Calculated properties

formula	system	theory	remark	result
amorphous Sb21Te79	-	r2SCAN+D3	a learned potential made the glass	formation energy 0.043 eV/atom
a-InGeTeSe (atomic ratio In:Ge:Te:Se = 13:10:16:61)	-	r2SCAN+rVV10	a learned potential made the glass	harmonic heat capacity (500 K) 0.270 J/(g K); harmonic heat capacity (600 K) 0.272 J/(g K)
a-B–Si–Y–O–N (15.9 at.% B, 13.7 at.% Si, 13.3 at.% Y, 28.5 at.% O and 28.5 at.% N)	-	r2SCAN+rVV10	a learned potential made the glass	mean Born charge (B) 1.98 e; mean Born charge (N) -2.32 e; mean Born charge (O) -2.05 e; mean Born charge (Si) 3.19 e; mean Born charge (Y) 3.70 e
amorphous Hf82Zr10La8 oxide	-	r2SCAN+rVV10	a learned potential made the glass; this method failed its lab check; its conductivities tend to be low	Allen-Feldman thermal conductivity (100 K) 0.420 W/(m K); Allen-Feldman thermal conductivity (150 K) 0.582 W/(m K); Allen-Feldman thermal conductivity (200 K) 0.704 W/(m K); Allen-Feldman thermal conductivity (250 K) 0.793 W/(m K); Allen-Feldman thermal conductivity (400 K) 0.934 W/(m K); Allen-Feldman thermal conductivity (500 K) 0.978 W/(m K)
amorphous Y2O3	Au on Y's site, mean over sites	HSE06 hybrid DFT	this method missed its lab check; a learned potential made the glass; only 2 of 6 sites gave a value	vertical level above valence band (charge 0 to +1) -0.06 eV; vertical level below conduction band (charge 0 to +1) 5.32 eV
amorphous La2Si2O7	-	r2SCAN+rVV10	a learned potential made the glass; this method failed its lab check; its conductivities tend to be low	Allen-Feldman thermal conductivity at 300 K 0.617 W/(m K); thermal diffusivity at 300 K 0.304 mm²/s
a-BN:H (48 at.% B, 44 at.% N and 8 at.% H, 2.924 g/cc)	-	r2SCAN+rVV10	a learned potential made the glass	pressure 8.8 GPa
amorphous B32Ti30Ta23W15	-	r2SCAN meta-GGA	a learned potential made the glass; not converged	thermopower at 300 K 0.5 μV/K
amorphous La2O3	Mo on La's site, mean over sites	HSE06 hybrid DFT	this method failed its lab check; a learned potential made the glass	effective correlation energy U (charge +2) 0.53 eV; effective correlation energy U (charge +1) 0.48 eV; effective correlation energy U (charge 0) 0.50 eV
amorphous Si70Ta30 oxynitride with 18% N	-	a learned potential	-	density 3.981 g/cm³; number density 68.009 atoms/nm³; mean coordination of the cations 4.303
amorphous Ge31Sb22Se47	-	r2SCAN+rVV10	a learned potential made the glass	density 5.06 g/cm³
ZrCoTa metallic glass (atomic ratio Zr:Co:Ta = 57:28:15)	-	r2SCAN meta-GGA	a learned potential made the glass	density 8.496 g/cm³; mean coordination 12.417; mean bond length 2.987 Å; formation energy -0.007 eV/atom